DFT results

compound, system, method, remark, share of the mode's kinetic energy (on an N 1.35 Å from the defect's N), "share of the mode's kinetic energy (on an N 1.78 Å from the defect's Si, the higher in share of 2 such)", share of the mode's kinetic energy (on the defect's Si), "share of the mode's kinetic energy (on an N 1.78 Å from the defect's Si, the lower in share of 2 such)", share of the mode's kinetic energy (on a nearby Ga)
α-gallium nitride, "Si_Ga–N_i pair, charge +1, Cs symmetry, local vibrational mode: the 6th highest of 11, mostly of atoms other than the defect's N and Si", r²SCAN, may lie within the host's longitudinal optical band, 0.50, 0.19, 0.06, 0.04, 0.02